Computed values

At the r2SCAN+rVV10 level, Cu6 Te2 Zn9 in #115 shows an enthalpy of formation of -0.08 eV per atom. According to r2SCAN meta-GGA, Ge2 Mo3 in #139 has an enthalpy of formation of -0.03 eV per atom. At the r2SCAN meta-GGA level, Al6 Ge1 in #148 shows an enthalpy of formation of 0.09 eV per atom. At the r2SCAN+rVV10 level, Ag1 Al1 Mn2 Te4 in #115 shows an enthalpy of formation of -0.42 eV per atom. At the r2SCAN meta-GGA level, Al2 S4 Zn1 in #8 shows an enthalpy of formation of -1.07 eV per atom. At the r2SCAN meta-GGA level, Bi1 Mo1 O4 in #15 shows an enthalpy of formation of -1.78 eV per atom. At the r2SCAN+rVV10 level, Mn3 Te4 Zn1 in #121 shows an enthalpy of formation of -0.53 eV per atom. According to r2SCAN meta-GGA, Hf1 Mo2 O5 in #15 has an enthalpy of formation of -2.52 eV per atom. At the r2SCAN+U level, Ge1 O5 Ti2 in #14 shows an enthalpy of formation of -2.79 eV per atom. At the r2SCAN meta-GGA level, B3 Pt1 Zr3 in #166 shows an enthalpy of formation of -0.74 eV per atom. At the r2SCAN meta-GGA level, Na1 O3 Sb1 in #46 shows an enthalpy of formation of -1.43 eV per atom. According to r2SCAN meta-GGA, Ge1 Ti5 in #2 has an enthalpy of formation of -0.30 eV per atom. At the r2SCAN+U level, Cu2 Mn1 O6 Ti1 in #1 shows an enthalpy of formation of -1.79 eV per atom. At the r2SCAN+rVV10 level, Ge1 O7 Sb2 in #115 shows an enthalpy of formation of -1.33 eV per atom. At the r2SCAN+U level, Cu2 Ge1 O4 in #88 shows an enthalpy of formation of -1.16 eV per atom. At the r2SCAN meta-GGA level, Al1 Ir1 Mn2 in #216 shows an enthalpy of formation of -0.54 eV per atom.